Computed values

When GaTlSeS [No. 69] is calculated with DFT (PBEsol) (remark: doubtful), the mean separation ⟨d⟩ between sulfur and its 2 closest neighbors is 2.307 Å.
When Ge3Sb2S3Te3 [No. 8] is calculated with r2SCAN meta-GGA, the mean separation ⟨d⟩ between sulfur and its 2 closest neighbors is 2.522 Å.
When ordered SiSe0.5S1.5 [No. 5] is calculated with DFT (PBEsol), the mean separation ⟨d⟩ between sulfur and its 2 closest neighbors is 2.148 Å and the mean separation ⟨d⟩ between selenium and its 2 closest neighbors is 2.282 Å.
When BPSO3 [No. 1] is calculated with DFT (PBEsol), the mean separation ⟨d⟩ between sulfur and its 2 closest neighbors is 1.992 Å.